Simulation summary

Crystal, Space group, Method, Refractive index at 589 nm (along a), Refractive index at 589 nm (along b), Refractive index at 589 nm (along c)
InMnYTe3, "Cmcm, No. 63", r2SCAN+rVV10 shifted to the HSE06 gap, 4.06, 3.75, 3.95